First-principles data

- Sr2CaGa2P4 (P1, no. 1): DFT (r2SCAN) electron effective mass 0.43 m_e